Crystal & Symmetry & System & Functional & Result \\
\hline
ordered Mg$_{0.25}$Cd$_{0.25}$Zn$_{0.5}$O & I$\bar{4}$, #82 & Vac$_{\mathrm{Mg}}$[0], 32-atom supercell, referenced to the pure elements & HSE06 hybrid DFT & E$_{form}$ 8.6 eV \\
La$_{2}$YScO$_{6}$ & R3, #146 & - & HSE06 hybrid DFT & ρ 5.580 g/cm³; average nearest-neighbor distance 2.198 angstrom; unit-cell parameter a 5.834 angstrom; c-axis lattice parameter 15.38 angstrom; mean separation ⟨d⟩ between yttrium and its 6 closest neighbors 2.283 angstrom; mean separation ⟨d⟩ between scandium and its 6 closest neighbors 2.154 angstrom \\
Ta$_{3}$Ni$_{4}$ & I4/mmm, #139 & (100) surface plane, 6.3 Å slab & r2SCAN meta-GGA & average DOS within approximately ±0.2 eV of the Fermi level 0.954 states/eV per atom \\
Sr$_{5}$Ge$_{3}$ & I4/mcm, #140 & La$_{\mathrm{Sr}}$ (4-fold site), La doping level: 5% & r2SCAN meta-GGA & unit-cell parameter a 8.138 angstrom; c-axis lattice parameter 15.82 angstrom; average distance from the impurity site to the 4 nearest atoms 3.201 angstrom; relative change in volume per atom -0.448 % \\
Ta$_{2}$CoSi$_{2}$ & C2/m, #12 & - & SevenNet-0 (machine-learned potential) & lowest zone-center optical phonon frequency (negative if imaginary) 55.49 cm-1 \\
Mg5IrPd4 & P4/mmm & (110) surface, 9.0 Å film & r2SCAN meta-GGA & vacuum work function 4.2 eV \\
SrMg$_{2}$AuGa & I4mm, #107 & (100) surface plane, 6.6 Å slab & GGA-PBEsol & average DOS within approximately ±0.2 eV of the Fermi level 0.608 states/eV per atom \\
BSeS & P$\bar{1}$, #2 & - & HSE12s & calculated largest spacing between adjacent energy levels near the Fermi level 2.691 eV; calculated HOMO-LUMO gap 2.691 eV \\